We ran r2SCAN+rVV10 on the reaction La-O + HF → La-F + H-O of one molecule with one La-O bond in La2Hf2O7 (amorphous) (at one 2.39 Å bond picked for a low transition state, with the attacked La bonded to 8 O, and the leaving O to 1 Hf and 2 La at angles of 100° and 115° to the bond, before the molecule comes) (remark: a learned potential made the glass) and found that its partial charge of the attacked lanthanum from Bader analysis is 2.15 e and its QTAIM charge of the leaving O atom is -1.33 e.